Simulation summary

At the HISS level, F incorporated on the O sublattice paired with Ba incorporated on the Hf sublattice (F_O–Ba_Hf) in monoclinic hafnium oxide (space group P2_1/c) (O site, CN = 3 (Hf), d_avg = 2.08 Å, M = 1 μB (q = +2), 0 μB (q = +1)) (remark: the host itself traps this carrier about as well; this method missed its lab check) shows a (+/2+) CTL above the VBM of 1.01 eV and a (+/2+) CTL below the CBM of 5.57 eV.
At the rev-vdW-DF2 level, the band of the antisymmetric C-H stretch of CH3 bonded to N (the higher in wavenumber of 2 such; 11 modes per cell) at the reacting site after the step Hf(NMe2)4 → Hf(NMe2)3* + NMe2* on clean Ge(100)-p(2×2) with buckled dimers (1.3 nm² surface cell) (remark: the product may have lower forms) shows a mean harmonic wavenumber weighted by IR intensity of 2966 cm-1.
At the RPBE level, Y at the [1-210](10-12) STGB in hcp Ru (tilt axis [1-210], boundary plane (10-12)) (1 solute atom per 0.69 nm²) (remark: only its sign in r2SCAN was checked against measurements) shows a Rice-Wang change in work of separation per solute atom, solute left in its as-cleaved position (negative if embrittling) of -0.84 eV.
According to r2SCAN on HSE06 geometries, La on Al's site next to Y on Al's site in alpha-Al2O3 (space group R-3c) (charge +2, spin 1, about C1 symmetry, nucleus: Y with 9 O at 2.03 to 2.83 Å, part of the defect, 6.12 Å from the atom with the most spin) has a spin density integrated over the atom's Voronoi cell of -0.005 electrons.
At the r2SCAN+rVV10 level, the reaction Si-O + NH3 → Si-NH2 + H-O of one molecule with one Si-O bond in low-density SiO2 glass (one bond chosen as representative, 1.63 Å long, coordination 4 O at the attacked Si and 2 Si at the leaving O, angle at that O 127°) (remark: this method missed its lab check on reaction energies; the glass is a bond-switching model) shows a reaction free energy ΔG (T = 25 °C, p = 1 bar for each gas) of 1.31 eV, a reaction free energy ΔG (T = 400 °C, p = 1 bar for each gas) of 1.92 eV and a reaction free energy ΔG (T = 900 °C, p = 1 bar for each gas) of 2.69 eV.
According to r2SCAN, an O atom (bonded to 3 Ga; 3.45 Å from the defect) at interstitial H (charge -1; as a hydroxyl; nearest metals Ga at 2.4 Å, Ga at 2.5 Å, In at 2.6 Å, Ga at 2.7 Å and In at 2.9 Å) in In-Ga-Zn oxide (amorphous, 2:3:1 metal atomic ratio) (remark: not checked against measurements; a learned potential made the glass; it may ionize in a larger cell; metals trap two of the electrons, and in HSE06 such forms are almost never as stable as charge +1; without the cell's charged background, about 0.2 eV higher per unit of positive charge; with the core hole its sign may differ) has a ΔEB(O 1s, initial state) with respect to the pristine-film O average of -0.09 eV and a ΔEB(O 1s, initial state) with respect to the same site in the defect-free cell of 0.04 eV.
At the r2SCAN with HSE06 band edges level, Ta incorporated on the Mg sublattice (Ta_Mg) in magnesium aluminate spinel (remark: an unsure finite-size correction; such peaks were too low in GaN) shows an emission peak energy for radiative hole capture in charge state +2 of 2.49 eV.
According to r2SCAN with a full core hole, an O atom (neighbours Ga at 1.87 Å (which has 4 O), Zn at 1.93 Å (4 O), In at 2.23 Å (6 O); 1.43 Å from the defect) at an O vacancy (charge +2; the missing O was bonded to 2 Ga and 1 Zn; nearest metals Zn at 2.0 Å, Ga at 2.3 Å, Ga at 2.6 Å, In at 3.0 Å and Ga at 3.7 Å) in In-Ga-Zn oxide (amorphous, 1:4:1 metal atomic ratio) (1 eV line broadening, absolute energy scale set by the measured peak of ZnO) (remark: such values missed their lab check; a learned potential made the glass; includes a lasting rearrangement of the glass) has an E_onset (O K-edge, σ = 0.25 Mb) of 531.94 eV, an absorption-weighted mean photon energy ⟨E⟩ at the O K edge from 528 to 548 eV of 538.06 eV, a location of the 1st of 3 maxima in the O K-edge absorption cross-section of 535.1 eV, an E_peak (O K-edge XAS, 2nd of 3 peaks) of 537.2 eV and an energy position of peak 3 of 3 in the O K-edge absorption spectrum of 545.5 eV.
According to r2SCAN + one-dimensional multiphonon theory with HSE06 coupling, an O interstitial paired with a substitutional In impurity (O_i–In_Si) in c-silicon (spin magnetic moments of 0 and 1 μB in charge states +1 and 0, respectively) (remark: one charge would lose its carrier to a band; such values missed their lab check badly, and real capture can be far faster) has a direct non-radiative multiphonon capture cross-section for holes at 300 K, defect initially in charge state 0 of 8.4e-17 cm².
According to LAK on r2SCAN geometries, an O atom (bonded to 4 Ga; 3.89 Å from the defect) at interstitial H (charge +1; as a hydroxyl; nearest metals Ga at 2.4 Å, Ga at 2.5 Å, Ga at 2.9 Å, In at 3.0 Å and Ga at 3.1 Å) in amorphous In-Ga mixed oxide with a molar In-to-Ga ratio of 1:5 (remark: such values missed their lab check; a learned potential made the glass; includes a lasting rearrangement of the glass) has a ¹⁷O C_Q of -2.10 MHz.
According to r2SCAN+rVV10//rev-vdW-DF2, the decomposition of surface-bound RhCl(CO)2 to surface-bound Rh(CO)2 and Cl on Rh(211) already carrying 5.6 Cl adatoms per nm² (supercell area of 1.07 nm²) (remark: the same calculation in rev-vdW-DF2 missed its lab check on clean surfaces' barriers; any barrier to entering the layer is left out; no saddle, and the path may rise further; the slab's lower magnetic state isn't used) has a top of the proposed energy profile, with the gas-phase reactant as the zero of energy of -3.35 eV.
At the PBEsol on HSE06 geometries level, Ga incorporated on the Al sublattice paired with B incorporated on the Al sublattice (Ga_Al–B_Al) in wurtzite aluminum nitride (charge +1, spin 1/2, about C1 symmetry, nucleus: Ga with 4 N at 1.93 to 2.04 Å, part of the defect, 3.74 Å from the atom with the most spin) (remark: the isotropic part lacks core polarization) shows an isotropic hf interaction constant a of ⁶⁹Ga of -2.24 MHz and a b(⁶⁹Ga) (axial hf term, A∥ = a + 2b) of 0.26 MHz.
At the rev-vdW-DF2 level, SiCl3F adsorbed on Si/Ti-terminated C54-TiSi2(131) (axes a < b < c) shows a closest Cl(ads)–Ti(surf) contact of 2.71 Å, an adsorbate F–Si bond length of 1.59 Å and a d_max(Si-Cl) within the adsorbate of 2.07 Å.
According to HSE06, Al on Si's site next to O on C's site in 4H-SiC (space group P63mc) (4H polytype, charge 0, spin 1/2, on the hexagonal site of C and the quasi-cubic site of Si, about C1 symmetry, nucleus: Si with 3 C at 1.85 to 1.86 Å, with the most spin) (remark: the isotropic part lacks core polarization) has a ²⁹Si A-tensor principal component of least magnitude of -292 MHz, an intermediate-magnitude principal value of the ²⁹Si hyperfine tensor of -293 MHz and a ²⁹Si principal hyperfine coupling constant of largest magnitude of -485 MHz.
At the r2SCAN level, an O atom (bonded to 3 In and 1 Zn; 3.14 Å from the defect) at interstitial H (charge +1; as a hydroxyl; nearest metals In at 2.6 Å, In at 2.7 Å, In at 3.0 Å, In at 3.1 Å and In at 3.1 Å) in amorphous In-Zn mixed oxide with a molar In-to-Zn ratio of 2:1 (remark: such values missed their lab check; a learned potential made the glass; includes a lasting rearrangement of the glass; the sign means little, as η is near 1) shows a ¹⁷O C_Q of -2.10 MHz and a quadrupolar asymmetry parameter ηQ of 0.90.
According to r2SCAN+rVV10, O2 adsorbed on β-Si3N4(0001) with 6.0 Cl and 6.0 NH per nm² (coverage 0.67 per nm², intact) has a net Bader charge of the adsorbate of -0.01 e, a vacuum level shift upon adsorption of -0.01 eV and an adsorbate magnetic moment, Hirshfeld spin analysis, magnitude of 1.99 μB.